Zn$_4$S$_2$SeTe (space group P3m1), -2% uniaxial strain along [0001] by DFT (PBEsol) → electron effective mass m* 0.14 m₀
C$_3$H$_{20}$N$_4$O$_{10}$ (space group Fmm2), at 1 GPa by rVV10 → electron effective mass m* 0.63 m₀